DFT results

DFT (PBEsol) predicts that the band of the antisymmetric C-H stretch of CH3 bonded to O (4 modes per cell) at the reacting site after the step O-Hf(OMe)3* + H2O → O-Hf(OH)(OMe)2* + MeOH (earlier: Hf(OMe)4 monomer binds at O-H and loses OMe as MeOH) on (101)-oriented alpha-cristobalite SiO₂ with 4.9 Q3 Si-OH surface sites per nm² (1.6 nm² supercell) (remark: not checked against measurements; the product may have lower forms) has an absolute IR intensity A per cell (E-field perpendicular to the surface) of 19 km/mol.